First-principles data

We ran r²SCAN on tetragonal FeRh2Al3 (P4/mmm) (shear strain of +5.4% between the [100] and [001] directions) and found that its electronic DOS in a window of about ±0.2 eV centered on the Fermi energy is 0.356 states/eV per atom, its E(ε) − E(0) is 15.42 meV atom⁻¹ and its shearing stress (τ) is 7.230 GPa.